Q: What does DD-r2SCAN give for an Al atom occupying a Zr lattice site next to a C atom occupying an O lattice site in m-ZrO₂ (most stable configuration of each charge state) (remark: the supercell may bias an open shell's anisotropy; not checked against measurements)?
A: The formation energy shift per percent of tensile biaxial (001) strain, q = +2, at E_F = E_V is -69 meV/% and the strain coefficient of the formation energy for uniaxial stress along [100], tension positive, charge state q = +2, E_F = VBM is -30 meV/%.

Q: What does DD-r2SCAN give for a N atom occupying an O lattice site next to a Sr atom occupying a Hf lattice site in ordered Hf₀.₅Zr₀.₅O₂ (Pc) (ordered alloy, lowest-energy configuration for each charge state) (remark: the supercell may bias an open shell's anisotropy; not checked against measurements)?
A: The formation energy shift per percent of tensile biaxial (001) strain, q = +2, at E_F = E_V is -270 meV/% and the strain coefficient of the formation energy for uniaxial stress along [100], tension positive, charge state q = +2, E_F = VBM is -179 meV/%.

Task: estimate the r2SCAN result for Co on Sn's site in rutile SnO2 (P42/mnm) (in its lowest form at each charge) (remark: the supercell may bias an open shell's anisotropy; not checked against measurements).
Answer: formation energy shift per percent of tensile biaxial (001) strain, q = -1, at E_F = E_V 47 meV/% and strain coefficient of the formation energy for uniaxial stress along [100], tension positive, charge state q = -1, E_F = VBM 9 meV/%

Task: estimate the DD-r2SCAN result for a Sn atom occupying a Si lattice site next to an O interstitial in quartz (SiO₂) (P3₂21) (most stable configuration of each charge state) (remark: the supercell may bias an open shell's anisotropy; not checked against measurements).
Answer: formation energy shift per percent of tensile biaxial (001) strain, q = +2, at E_F = E_V -60 meV/%, strain derivative of the defect formation energy for uniaxial stress along [100] (tensile strain positive), charge state +2, E_F at the VBM, minimum over defect orientations -69 meV/% and maximum strain derivative of the defect formation energy over orientations, uniaxial tension along [100], charge state +2, Fermi level at the VBM 32 meV/%

Task: estimate the HSE06 result for a Li atom occupying a Ga lattice site next to a Zn atom occupying a Ga lattice site in beta-Ga₂O₃ (most stable configuration of each charge state) (remark: the pair may not be bound; the supercell may bias an open shell's anisotropy; not checked against measurements).
Answer: formation energy shift per percent of tensile biaxial (001) strain, q = -2, at E_F = E_V -119 meV/% and strain coefficient of the formation energy for uniaxial stress along [100], tension positive, charge state q = -2, E_F = VBM -32 meV/%

Task: estimate the r2SCAN result for a Sc atom occupying a Hf lattice site next to an interstitial Cu atom in m-HfO₂ (most stable configuration of each charge state) (remark: the supercell may bias an open shell's anisotropy; not checked against measurements).
Answer: formation energy shift per percent of tensile biaxial (001) strain, q = +1, at E_F = E_V -105 meV/% and strain coefficient of the formation energy for uniaxial stress along [100], tension positive, charge state q = +1, E_F = VBM -57 meV/%

Q: What does r2SCAN give for a vanadium atom occupying a Mg lattice site in MgO (Fm3̄m) (most stable configuration of each charge state) (remark: the supercell may bias an open shell's anisotropy; not checked against measurements)?
A: The (dE_f/dε_∥)_min over orientations, (001) biaxial strain, tension positive, q = +2, E_F = E_VBM is -41 meV/%, the biaxial strain coefficient of the defect formation energy ((001) plane, tensile positive), highest value over all orientations, charge state +2, Fermi energy at the valence-band edge is -25 meV/%, the strain derivative of the defect formation energy for uniaxial stress along [110] (tensile strain positive), charge state +2, E_F at the VBM, minimum over defect orientations is -20 meV/% and the maximum strain derivative of the defect formation energy over orientations, uniaxial tension along [110], charge state +2, Fermi level at the VBM is -12 meV/%.

Task: estimate the r2SCAN result for Zn on Al's site next to Zn on Al's site in α-Al2O3 (R-3c) (in its lowest form at each charge) (remark: the supercell may bias an open shell's anisotropy; not checked against measurements).
Answer: strain derivative of the formation energy in charge state 0 under tensile biaxial strain in the (001) plane -216 meV/%, minimum ∂E_form/∂ε over orientations, uniaxial tension along [100] with lateral relaxation, charge state 0 -84 meV/% and rate of change of the formation energy with uniaxial-stress tensile strain along [100], q = 0, highest value over orientations -71 meV/%

Q: What does r2SCAN give for an Al atom occupying a Si lattice site next to an O vacancy defect in HfSiO₄ (I4₁/amd) (most stable configuration of each charge state) (remark: the supercell may bias an open shell's anisotropy; not checked against measurements)?
A: The strain derivative of the formation energy in charge state 0 under tensile biaxial strain in the (001) plane is 7 meV/%, the minimum ∂E_form/∂ε over orientations, uniaxial tension along [100] with lateral relaxation, charge state 0 is -1 meV/% and the rate of change of the formation energy with uniaxial-stress tensile strain along [100], q = 0, highest value over orientations is 8 meV/%.

Q: What does DD-r2SCAN give for F on O's site next to P on Si's site in Si2N2O (Cmc21) (in its lowest form at each charge) (remark: the supercell may bias an open shell's anisotropy; not checked against measurements)?
A: The formation energy shift per percent of tensile biaxial (001) strain, q = +1, at E_F = E_V is -78 meV/% and the strain coefficient of the formation energy for uniaxial stress along [100], tension positive, charge state q = +1, E_F = VBM is -7 meV/%.

Q: What does r2SCAN give for a Ca atom occupying a La lattice site next to an O vacancy defect in rhombohedral LaAlO₃ (R3̄c) (most stable configuration of each charge state) (remark: rough, as the host's stress is far from linear; the supercell may bias an open shell's anisotropy; not checked against measurements)?
A: The strain derivative of the formation energy in charge state 0 under tensile biaxial strain in the (001) plane is 61 meV/%, the minimum ∂E_form/∂ε over orientations, uniaxial tension along [100] with lateral relaxation, charge state 0 is -7 meV/% and the rate of change of the formation energy with uniaxial-stress tensile strain along [100], q = 0, highest value over orientations is 24 meV/%.

Task: estimate the r2SCAN result for a Na atom occupying a Ca lattice site next to a Na atom occupying a Ca lattice site in α-CaF₂ (most stable configuration of each charge state) (remark: the spin is unsure; the supercell may bias an open shell's anisotropy; not checked against measurements).
Answer: (dE_f/dε_∥)_min over orientations, (001) biaxial strain, tension positive, q = +1, E_F = E_VBM -189 meV/%, biaxial strain coefficient of the defect formation energy ((001) plane, tensile positive), highest value over all orientations, charge state +1, Fermi energy at the valence-band edge 36 meV/%, strain derivative of the defect formation energy for uniaxial stress along [110] (tensile strain positive), charge state +1, E_F at the VBM, minimum over defect orientations -64 meV/% and maximum strain derivative of the defect formation energy over orientations, uniaxial tension along [110], charge state +1, Fermi level at the VBM 10 meV/%

Q: What does HSE06 give for a vanadium atom occupying an Y lattice site in bixbyite Y₂O₃ (most stable configuration of each charge state) (remark: the supercell may bias an open shell's anisotropy; not checked against measurements)?
A: The (dE_f/dε_∥)_min over orientations, (001) biaxial strain, tension positive, q = +1, E_F = E_VBM is 113 meV/%, the biaxial strain coefficient of the defect formation energy ((001) plane, tensile positive), highest value over all orientations, charge state +1, Fermi energy at the valence-band edge is 150 meV/%, the strain derivative of the defect formation energy for uniaxial stress along [110] (tensile strain positive), charge state +1, E_F at the VBM, minimum over defect orientations is 44 meV/% and the maximum strain derivative of the defect formation energy over orientations, uniaxial tension along [110], charge state +1, Fermi level at the VBM is 60 meV/%.

Q: What does HSE06 give for a F atom occupying an O lattice site next to a Zr atom occupying a Sc lattice site in cubic Sc₂O₃ (most stable configuration of each charge state) (remark: the supercell may bias an open shell's anisotropy; not checked against measurements)?
A: The (dE_f/dε_∥)_min over orientations, (001) biaxial strain, tension positive, q = -1, E_F = E_VBM is -136 meV/%, the biaxial strain coefficient of the defect formation energy ((001) plane, tensile positive), highest value over all orientations, charge state -1, Fermi energy at the valence-band edge is -122 meV/%, the strain derivative of the defect formation energy for uniaxial stress along [110] (tensile strain positive), charge state -1, E_F at the VBM, minimum over defect orientations is -67 meV/% and the maximum strain derivative of the defect formation energy over orientations, uniaxial tension along [110], charge state -1, Fermi level at the VBM is -36 meV/%.

Q: What does r2SCAN give for Zn on In's site next to interstitial F in bixbyite In2O3 (Ia-3) (in its lowest form at each charge) (remark: the supercell may bias an open shell's anisotropy; not checked against measurements)?
A: The (dE_f/dε_∥)_min over orientations, (001) biaxial strain, tension positive, q = -1, E_F = E_VBM is -55 meV/%, the biaxial strain coefficient of the defect formation energy ((001) plane, tensile positive), highest value over all orientations, charge state -1, Fermi energy at the valence-band edge is -3 meV/%, the strain derivative of the defect formation energy for uniaxial stress along [110] (tensile strain positive), charge state -1, E_F at the VBM, minimum over defect orientations is -66 meV/% and the maximum strain derivative of the defect formation energy over orientations, uniaxial tension along [110], charge state -1, Fermi level at the VBM is 29 meV/%.